{"compound": "BeZn4Te5", "space_group": "I-4, No. 82", "system": "in the BeCd4Te5 lattice", "method": "GGA-PBEsol", "second-order elastic constant C33 [GPa]": 46.18, "second-order elastic constant C44 [GPa]": 25.37, "Poisson's ratio (Voigt–Reuss–Hill average)": 0.143, "polycrystalline longitudinal sound velocity [km s⁻¹]": 3.283, "S-wave velocity of the polycrystalline material [km s⁻¹]": 2.119, "Debye temperature derived from elastic moduli [K]": 219.7}